With DFT-r2SCAN, we obtain for GeNaO₄Tb [Pnma] a heat of formation of -2.69 eV atom⁻¹.
Calculations on O₈SrV₃ [C2/m] with r2SCAN+U yield a shear modulus of elasticity of 36 GPa and a Young's modulus (Y) of 90 GPa.
With RPBE, we obtain for a BaCuSi(0001) slab [P6₃/mmc] (slab: large) a RPBE adsorption energy of OH of -1.58 eV.
With r2SCAN+rVV10, we obtain for GeIn₂S [I4̄2d] (remark: no self-trapped carrier was found) a hole self-trapping energy of 0.00 eV.
With DFT-r2SCAN, we obtain for CuLaOSb [P4/nmm] a shear modulus of elasticity of 26 GPa and a Young's modulus (Y) of 69 GPa.
With a hydrogen-like model (on r2SCAN+rVV10's band mass), we obtain for interstitial Ag in zinc-blende InAs [F-43m] (remark: a hydrogen-like estimate) a donor level below the CBM of 0.00 eV and a deepest defect energy level (above the VBM or below the CBM, whichever is closer) of 0.00 eV.
With DFT-r2SCAN, we obtain for AgHgO₂ [P1̄] a density ρ of 9.31 g/cm³, an energy relative to competing phases of 18 meV per atom, a cohesive energy (E_coh) of 2.50 eV atom⁻¹ and a density of states at the Fermi level of 0.22 per eV per atom.
Calculations on the (110) surface of Cd2SeS [I-42d] with DFT-r2SCAN yield an ionization potential (IP) of 6.11 eV.
Calculations on Ba2YTi3O8 [P4/mmm] with DFT-r2SCAN yield a bulk elastic modulus of 159 GPa.
Calculations on Er₅Tl₃ [I4/mcm] with r2SCAN+rVV10 yield a bulk elastic modulus of 65 GPa.
Calculations on O₅SiSn₃ [P2₁] with DFT-HSE06 yield a magnetization M of 0.00 μ_B/atom.
With DFT-r2SCAN, we obtain for a NbNi₂ScSn₂(0001) slab [R3m] (nonmagnetic calculation) (remark: may be polar) a surface energy of 1.64 J/m².